Calculated properties

r2SCAN+SOC run on Pd2Au2Ag3 (space group C2/m), (1 1 0) facet, 3.7 Å thick finished: E_surf = 1.45 J m-2
DFT-HSE06 run on ordered In0.4Ga0.6P0.6As0.4 (space group Cm), Mg_Ga (site 2 of 3), site fraction 1/9 (remark: doubtful) finished: substitutional energy = 0.46 eV
r2SCAN+rVV10 run on PbGeI4 (space group C2/m) finished: electron effective mass = 0.34 m₀
BEEF-vdW run on Sc2Te3 (space group Immm), (010) surface, 17.3 Å film finished: calculated energy band gap = 0.47 eV
rVV10 run on PtPdTe3Se (space group P3m1), free-standing 2D crystal, number of layers: 1 finished: E_form = -0.19 eV/atom
MEAM (force field) run on Mn2FeCo (space group I4/mmm) (remark: without LO-TO splitting) finished: highest Γ-point phonon frequency = 228 cm-1
DFT-r2SCAN run on TaW3Mo4 (space group Immm) finished: unit cell dimension a = 3.176 Å, b = 4.498 Å, unit-cell edge length c = 17.93 Å, ρ = 14.48 g/cm3, mean NN distance = 2.728 Å, shortest interatomic distance = 2.706 Å
MACE-MPA-0 (machine-learned potential) run on MgTi5Ni6 (space group Immm) finished: bulk modulus B0 = 129 GPa
r2SCAN+rVV10 run on Ca2MgNi2 (space group Immm), (100) surface, 8.3 Å film finished: density of states N(E) averaged over approximately EF ± 0.2 eV = 0.598 states/eV per atom
optB86b-vdW run on Cs6Cd6SCl11Br6 (space group C2/m) finished: maximum site-projected spin moment = 0.482 μB
HLE17 run on NaC (space group Immm), (010) surface, 16.2 Å film finished: E_vac − E_CBM = 2.05 eV
DFT-PBEsol run on YPd4Sb2 (space group P42/mnm) finished: single-crystal elastic constant C33 = 214.0 GPa, single-crystal elastic constant C44 = 46.23 GPa, Hill-averaged Poisson ratio = 0.373, longitudinal sound velocity vl (polycrystalline) = 4.415 km/s, S-wave velocity of the polycrystalline material = 1.989 km/s, Debye temperature from elastic constants = 251.8 K